Calculations on amorphous Si-Al-Y-O (cation ratio Si:Al:Y = 72:20:8) with r²SCAN (remark: a learned potential made the glass) yield a formation energy E_f of -3.005 eV atom⁻¹.

With r²SCAN+D3, we obtain for amorphous germanium-arsenic-sulfur (15 at.% Ge, 25 at.% As and 60 at.% S) (remark: a learned potential made the glass) a formation energy E_f of -0.165 eV atom⁻¹.

Calculations on amorphous gallium-germanium-antimony-sulfur (7 at.% Ga, 9 at.% Ge, 22 at.% Sb and 62 at.% S) with r²SCAN+D3 (remark: a learned potential made the glass) yield a formation energy E_f of -0.334 eV atom⁻¹.

Calculations on amorphous Si74Sr26 oxide with r²SCAN (remark: a learned potential made the glass) yield a formation energy E_f of -3.018 eV atom⁻¹.

With r²SCAN+D3, we obtain for amorphous Ge18Te67.2Se14.8 (remark: a learned potential made the glass) a formation energy E_f of 0.0317 eV atom⁻¹.

With r²SCAN, we obtain for amorphous (Al0.74Sc0.26)2O3 (remark: a learned potential made the glass) a formation energy E_f of -3.271 eV atom⁻¹.

With r²SCAN+D3, we obtain for amorphous germanium-arsenic-antimony-sulfur (32 at.% Ge, 14 at.% As, 14 at.% Sb and 40 at.% S) (remark: a learned potential made the glass) a formation energy E_f of -0.109 eV atom⁻¹.

Calculations on amorphous Si19.9Al15.7Y3.1O47.8N13.5 with r²SCAN (remark: a learned potential made the glass) yield a formation energy E_f of -2.60 eV atom⁻¹.

Calculations on amorphous germanium-silicon-arsenic-sulfur (25 at.% Ge, 10 at.% Si, 24 at.% As and 41 at.% S) with r²SCAN+D3 (remark: a learned potential made the glass) yield a formation energy E_f of -0.221 eV atom⁻¹.

Calculations on amorphous As39Ge21S40 with r²SCAN+D3 (remark: a learned potential made the glass) yield a formation energy E_f of -0.0857 eV atom⁻¹.

With r²SCAN+D3, we obtain for amorphous gallium-germanium-arsenic-sulfur (7 at.% Ga, 34 at.% Ge, 19 at.% As and 40 at.% S) (remark: a learned potential made the glass) a formation energy E_f of -0.178 eV atom⁻¹.

Calculations on amorphous As24Ge13S63 with r²SCAN+D3 (remark: a learned potential made the glass) yield a formation energy E_f of -0.153 eV atom⁻¹.